Within r²SCAN+SOC, cubic Ba2UMnS6 (Fm-3m, No. 225) is found to have a max. atomic spin moment m_s of 3.985 Bohr magnetons and a highest atom-resolved orbital moment m_L in absolute value of 0.445 Bohr magnetons.
trigonal Na2PbMnP2O8 (P-3m1, No. 164) was studied in HLE16, where its max. atomic spin moment m_s equals 4.698 Bohr magnetons.
monoclinic CsCr5Se8 (C2/m, No. 12) (at 2 GPa) was studied in TASK, where its max. atomic spin moment m_s equals 3.464 Bohr magnetons.
monoclinic chromium selenide bromide (C2/m, No. 12) (spiral order, spins rotating in 120° steps) was studied in LDA+U, where its max. atomic spin moment m_s equals 3.073 Bohr magnetons and its energy relative to the ferromagnetically initialized state equals 102.6 meV per Cr atom.
Within hybrid DFT (HSE06), orthorhombic Ca4TiRuO8 (Cmmm, No. 65) is found to have a max. atomic spin moment m_s of 1.501 Bohr magnetons.
Within PBEsol+D3(BJ), monoclinic Cu2CdSnO4 (C2, No. 5) is found to have a max. atomic spin moment m_s of 0.394 Bohr magnetons.
tetragonal Sr2CoReO6 (I4/m, No. 87) was studied in LAK (remark: doubtful), where its max. atomic spin moment m_s equals 2.747 Bohr magnetons.
Within hybrid DFT (HSE06), cubic Mn2CoZn (F-43m, No. 216) (remark: not the ground state) is found to have a max. atomic spin moment m_s of 4.117 Bohr magnetons.
Within HSE06+D3(BJ), TiBrI2 (Ama2) (+3% uniaxial strain along [010]) is found to have a max. atomic spin moment m_s of 0.930 Bohr magnetons.
Within hybrid DFT (HSE06), monoclinic Y5Mo2O12 (C2/m, No. 12) (ε_[100] = +3%, uniaxial) is found to have a max. atomic spin moment m_s of 0.348 Bohr magnetons.
Within BEEF-vdW, RaMnSeO6 (P312) (at 6 GPa) is found to have a max. atomic spin moment m_s of 2.672 Bohr magnetons.
Within AM05, trigonal Cs2LiCoF6 (P-3m1, No. 164) is found to have a max. atomic spin moment m_s of 2.969 Bohr magnetons.
K2VI5Br (I4mm) was studied in hybrid DFT (HSE06), where its max. atomic spin moment m_s equals 1.189 Bohr magnetons.
Within hybrid DFT (HSE06), SrFe2O6 (P-31m) (remark: not the ground state) is found to have a max. atomic spin moment m_s of 2.793 Bohr magnetons.
monoclinic LiFeBr2I2 (C2, No. 5) ((001) biaxial strain, ε = -1.5%) was studied in DFT-PBEsol, where its max. atomic spin moment m_s equals 3.564 Bohr magnetons, its E_strain equals 0.768 meV atom⁻¹ and its average in-plane stress (σ_xx + σ_yy)/2 (tensile > 0) equals -0.254 GPa.
Within DFT-PBEsol, monoclinic La2FeAlO6 (C2/m, No. 12) ((001) biaxial strain, ε = +1%) is found to have a max. atomic spin moment m_s of 3.959 Bohr magnetons, an E_strain of 2.290 meV atom⁻¹ and an average in-plane stress (σ_xx + σ_yy)/2 (tensile > 0) of 3.361 GPa.